Compound & Space group & Functional & Offset of the smallest direct gap above the band gap from the HSE06 hybrid functional with spin-orbit interaction [eV] \\
\hline
Mg3AlSbO7 & #107 & HSE06 with spin-orbit coupling & 0.45 \\